First-principles data

(213) V$_2$W surface (I4/mmm) by r²SCAN -> vacuum work function 4.09 eV
(001) AcSnGe surface (Imma) by r²SCAN -> surface energy 0.57 J/m2
K2Si3O7 (Cmc21) by HSE06 -> computed minimum direct band gap 6.31 eV
(10$\bar{1}$2) ω-tungsten diboride surface by r²SCAN -> vacuum work function 4.70 eV
MgHf$_2$N$_3$ (Immm) by r²SCAN -> crystallographic density D$_x$ 10.44 g/cc, decomposition energy (negative if stable) 18 meV atom⁻¹, cohesion energy 6.56 eV atom⁻¹, electronic DOS g(E$_F$) 0.18 per eV per atom
Zr27O11 (P321) by r²SCAN -> compression modulus 147 GPa
antiperovskite Ti$_3$AlC by r²SCAN -> magnetic moment 0.00 μB/atom
NaF$_2$ (Pnnm) by r²SCAN+rVV10 -> atomic volume 13.1 Å3/atom
Cu$_2$CdSnTe$_3$Se (Cm) by r²SCANh -> atomic volume 28.6 Å3/atom
(010) Nb$_2$Fe$_2$CoSi surface (Cmcm) by r²SCAN -> vacuum work function 4.15 eV
NaNO3 (R-3) by r²SCAN+rVV10 -> magnetic moment 0.00 μB/atom
Fe$_4$CoAs$_4$ (Cm) by r²SCAN -> crystallographic density D$_x$ 7.31 g/cc, cohesion energy 3.96 eV atom⁻¹, electronic DOS g(E$_F$) 0.37 per eV per atom
(100) Na$_3$PtAg$_2$Sn$_3$ surface (Pnma) by r²SCAN -> vacuum work function 3.02 eV
(103) LiMg$_2$Hf$_2$TaN$_6$ surface (Fddd) by PBEsol -> surface energy 1.25 J/m2
Cs$_8$TaNbAs$_2$S$_6$ (P1) by HSE06+D3 -> formation enthalpy -1.18 eV atom⁻¹
low-temperature lithium orthoarsenate, N substitutional on O ($\mathrm{N_{O}}$) by r²SCAN+rVV10, against HSE06's band edges -> donor transition level below the conduction band minimum 5.01 eV, acceptor level position above E$_v$ 3.53 eV, ionization energy of the deepest defect level, measured from the nearer band edge 3.02 eV, acceptor PL peak energy 2.36 eV, classical capture barrier 1.19 eV